Simulation summary

[Ge(C2H3NO2)(OH)3]⁻ anion in water, trigonal bipyramidal, singlet, ligand bound by 1 O on N and 1 carbonyl O; ligand, in any protonation state: acetohydroxamate
functional: B3LYP-D4/C-PCM with no outer waters
bond length from Ge to the ligand's O on N: 1.856 Å
d(Ge–O, ligand carbonyl): 1.966 Å
shortest Ge–O(hydroxide) distance: 1.810 Å
maximum Ge–O bond length to a hydroxide ligand: 1.848 Å